{"compound": "4H-SiC", "space_group": "P63mc", "system": "Ti on Si's site next to interstitial N, in its lowest form at each charge", "method": "r2SCAN", "remark": "not checked against measurements", "transition level above valence band (0/-1) [eV]": 1.10, "pressure coefficient of the transition level's height above the valence band (0/-1) [meV/GPa]": 12, "pressure coefficient of the transition level's depth below the conduction band (0/-1) [meV/GPa]": -10}
{"compound": "bilayer of ZrSSe (S-Zr-Se from the bottom) in AbC BcA stacking", "system": "sites lettered from the bottom, anions in capitals", "method": "LDA", "remark": "not checked against measurements", "valence band maximum relative to the vacuum above [eV]": -5.936, "conduction band minimum relative to the vacuum above [eV]": -5.664}
{"compound": "initially bare α-Al2O3(1-102), after adsorbing 1.6 HBr per nm²", "system": "1.22 nm² cell", "method": "r2SCAN+rVV10", "mean Bader charge before the modification (surface O bonded to 1 H of the added atoms) [e]": -1.70, "mean Bader charge after the modification (surface O bonded to 1 H of the added atoms) [e]": -1.55, "mean length of the intact back bonds to Al before the modification (surface O bonded to 1 H of the added atoms) [Å]": 1.845, "mean length of the intact back bonds to Al after the modification (surface O bonded to 1 H of the added atoms) [Å]": 1.972}
{"compound": "ZB InP", "system": "carbon–phosphorus complex (C_{P}–P_{In}), charge +1, atom: In with 1 C at 2.36 Å and 3 P at 2.57 to 2.63 Å, 2.4 Å from the defect", "method": "HSE06 ΔSCF on r2SCAN geometries", "remark": "such values missed their lab check, which had only other elements; one k-point can split like atoms by about 0.3 eV", "core-level In 3d binding-energy shift (relative to the perfect crystal) [eV]": 0.31}
{"compound": "adsorbed Al(C2H5)Cl2 splitting into adsorbed AlCl2 and C2H5 on θ-CuAl2(101) (Al/Cu-terminated)", "method": "rev-vdW-DF2", "remark": "this method puts whole depositions too far uphill", "reaction energy (each species adsorbed separately) [eV]": 0.21}
{"compound": "Pd in place of one Si atom 0.3 Å below the Si-terminated C49-TiSi2(021) surface", "system": "axes a < c < b", "method": "rev-vdW-DF2", "remark": "the real surface would probably be partly covered by its own adatoms", "height of Pd above the clean surface's top atoms [Å]": -0.31, "displacement of Pd from the lattice site [Å]": 0.42, "distance from Pd to the nearest Si [Å]": 2.55, "distance from Pd to the nearest Ti [Å]": 2.64, "Bader charge of Pd [e]": -0.62, "largest displacement of a host atom [Å]": 0.25}
{"compound": "Li-Nb co-doped h-BN-like GaN (16.7% Li, 16.7% Nb of cation sites), constrained to be planar", "system": "stress-free, one quasi-random Ga32Li8Nb8N48 cell", "method": "PBEsol", "remark": "not checked against measurements", "lattice constant a [Å]": 3.380, "lattice constant c [Å]": 4.590}
{"compound": "Mo in place of one Si atom 3.3 Å below the Ni/Si-terminated NiSi(010) surface", "system": "axes b < a < c", "method": "RPBE on rescaled rev-vdW-DF2 geometries", "remark": "the same calculation in rev-vdW-DF2 missed its lab check on pure metals", "substitution energy (Mo taken from solid Mo, Si returned to solid Si) [eV]": 1.89, "segregation energy (from the like site 5.0 Å deep, negative if this site is favored) [eV]": -0.92}